We ran HSE06-D3(BJ) on the band of the wag of NH2 bonded to Si (mixed with the Si-N stretch of NH2 bonded to Si; 2 modes per cell) at the reacting site after the step N-H* + HfCl4 → N-HfCl3* + HCl on (101) facet of SiO$_2$ (α-cristobalite) terminated by NH$_2$ at an areal density of 4.9 nm⁻² (1.6 nm² cell) (remark: not checked against measurements; one of several forms of this termination; the product may have lower forms; less sure, as it couples to atoms that were held) and found that its infrared intensity (per cell, field normal to the surface) is 9.3 km/mol. We ran PBEsol on the band of the Ge-H stretch of GeH bonded to three Ge (2 modes per cell) at the reacting site before the step GeH3* → GeH* + H2(g) (at two bonded surface atoms (Ge-GeH3 and Ge-H)) on otherwise hydrogen-terminated Ge(110) surface (1.4 nm² cell) (remark: not checked against measurements) and found that its infrared intensity (per cell, field normal to the surface) is 19 km/mol.